Simulation summary

[transition-state theory on RPBE//r2SCAN+rVV10] Ge(001)-(2×1):H surface, apart from the reacting sites, reaction GeH3CH3(g) → GeH2CH3* + H* (dissociative adsorption) at the two atoms of one dimer (bare Ge and bare Ge), cell cross-section 2.56 nm² parallel to the surface (remark: r2SCAN+rVV10 missed its lab check on barriers): log10 of the reaction rate per free site in s⁻¹ from the gas at 1 Torr and 300 °C = -4.7, log10 of the reaction rate per free site in s⁻¹ from the gas at 1 Torr and 400 °C = -3.7, log10 of the reaction rate per free site in s⁻¹ from the gas at 1 Torr and 500 °C = -3.0
[r2SCAN with semicore states] amorphous Ga-Zn-O with Ga:Zn = 2:1, Ga atom (bonded to 5 O at 1.84 to 2.30 Å), pristine structure from quench run 8 (remark: such values missed their lab check; a learned potential made the glass): ⁷¹Ga QCC (C_Q) = -15.7 MHz
[harmonic transition-state theory on r2SCAN+rVV10//rev-vdW-DF2] reaction C2H5* → CH3* + CH2* on Al/Cu-terminated η2-CuAl(001) (axes b < c < a) (remark: the same calculation in rev-vdW-DF2 missed its lab check on barriers): 200 °C forward rate constant, log10(k/s⁻¹) = -11.4, 300 °C forward rate constant, log10(k/s⁻¹) = -7.1, 400 °C forward rate constant, log10(k/s⁻¹) = -4.1, common logarithm of the rate constant of the back reaction in s⁻¹ per site, at 300 °C and unit coverages = -6.8
[r²SCAN] amorphous In-Ga-Zn oxide (In:Ga:Zn = 5:1:6), Zn atom (bonded to 5 O; 3.98 Å from the defect) at an O vacancy holding two H (charge 0; as one H on metal and a hydroxyl; the missing O was bonded to 2 In and 1 Ga; nearest metals Ga at 1.9 Å, In at 2.3 Å, In at 2.5 Å, Zn at 3.2 Å and Zn at 3.8 Å) (remark: such values missed their lab check; a learned potential made the glass; it may ionize in a larger cell): C_Q (e²qQ/h) of ⁶⁷Zn = -28.0 MHz, electric field gradient asymmetry parameter = 0.63
[r2SCAN + T-matrix and Boltzmann transport] 3C-SiC, iodine at the carbon position, 1E20 defects/cc, defect charge +1, free-carrier scattering off (remark: this method missed its lab check on dopants that give free carriers): average inverse relaxation time for phonon-defect scattering at 2 THz (mass term only) = 1.5 ns⁻¹, average inverse relaxation time for phonon-defect scattering at 3 THz (mass term only) = 13 ns⁻¹, average inverse relaxation time for phonon-defect scattering at 4 THz (mass term only) = 110 ns⁻¹, average inverse relaxation time for phonon-defect scattering at 6 THz (mass term only) = 270 ns⁻¹, average inverse relaxation time for phonon-defect scattering at 8 THz (mass term only) = 79 ns⁻¹, average inverse relaxation time for phonon-defect scattering at 12 THz (mass term only) = 75 ns⁻¹
[r2SCAN+rVV10] a free-standing (010) film of 6 cation layers cut from polar orthorhombic (Pca21) Hf0.5Zr0.5O2, polar axis c, Hf and Zr in alternate planes, 2×1 cell, bare, doped with 2 Gd for Hf and 1 O vacancy per 53 Å² cell, dopants in the second cation layer (remark: this method missed its lab check; includes a move of the O vacancy to the surface; the doped film is only metastable with the dopants in the middle; includes a rearrangement of a face with the dopants in the middle): energy change on dopant segregation from the film center (negative if energetically preferred) = 0.076 eV per Gd
[r2SCAN+rVV10] OH-terminated α-cristobalite SiO2(101) with 4.9 single Si-OH groups per nm², band of the twist of CH2 bonded to two C (mixed with the rock of CH3 bonded to C; one mode per cell) at the reacting site before the step O-Ru(EtCp)* + N2H4 → O-Ru(NHNH2)* + EtCpH (earlier: Ru(EtCp)(dmpd) binds at O-H and loses dmpd as Hdmpd; dmpd = 2,4-dimethylpentadienyl), cell covering 1.6 square nanometres (remark: not checked against measurements): out-of-plane IR intensity per cell = 0.0 km/mol
[r²SCAN] P42/nmc tetragonal HfO2 containing 6.25% lanthanum and 3.12% tungsten on the metal sites, zero stress, one Hf29La2WO64 special quasirandom structure (SQS) (remark: not checked against measurements; the tetragonal cell is distorted, and is tetragonal only on average): ε∞ (mean) = 4.75
[RPBE-D3(0) on r2SCAN+rVV10 geometries] one CO2 molecule on free-standing monolayer 1H-MoS2, one-ring hole (three Mo plus three S columns) (remark: r2SCAN+rVV10 missed its lab check on the few such cases measured; the empty sheet may be in a higher spin state; one such state, which may not be the lowest): energy with respect to the free gas in the chemisorbed configuration = -2.19 eV
[optB88-vdW//rev-vdW-DF2] the reaction Ru(tmm)(CO)* → Ru(CO)* + tmm* on Al/Ru-terminated RuAl(110), tmm: trimethylenemethane (remark: this method puts whole depositions too far uphill): reaction energy for separately adsorbed reactants and products = 0.68 eV
[r²SCAN] rhombohedral perovskite LaAlO3, nitrogen at the oxygen position paired with hafnium at the aluminum position, in the q = 0 charge state (remark: such values missed their lab check): initial-state contribution to the O 1s XPS binding-energy shift from the pristine crystal, averaged over 4 atoms 2.3 Å from the defect centre = 0.26 eV, initial-state O 1s core-level shift ΔEB with respect to the perfect crystal for the atom at 3.1 Å from the defect centre = 0.05 eV, initial-state contribution to the O 1s XPS binding-energy shift from the pristine crystal, averaged over 2 atoms 3.4 Å from the defect centre = -0.04 eV, initial-state contribution to the O 1s XPS binding-energy shift from the pristine crystal, averaged over 2 atoms 3.5 Å from the defect centre = -0.08 eV
[r2SCAN with a full core hole] a-InGaZnO (In:Ga:Zn = 10:1:1), O atom (neighbours In at 2.04 Å (which has 5 O), In at 2.11 Å (5 O), In at 2.14 Å (5 O); 2.62 Å from the defect) at an O vacancy (charge +2; the missing O was bonded to 4 In; nearest metals In at 2.1 Å, In at 2.4 Å, In at 2.4 Å, In at 2.7 Å and In at 3.6 Å), 1 eV smearing, energy calibration from the experimental ZnO peak position (remark: not checked against measurements; a learned potential made the glass): O K-edge absorption intensity at the top of peak 1 of 4 (as a cross section) = 0.80 Mb, O K-edge XAS peak cross-section (peak 2 of 4) = 0.84 Mb, photoabsorption cross-section σ at the 3rd of 4 O K-edge peaks = 0.54 Mb, O K-edge XAS peak cross-section (peak 4 of 4) = 0.50 Mb